Computed values

Within DFT (r2SCAN), the (110) surface of pyrite-type GeN2 (space group Pa-3) (6.6 Å film) is found to have a theoretical electronic band gap of 0.00 eV.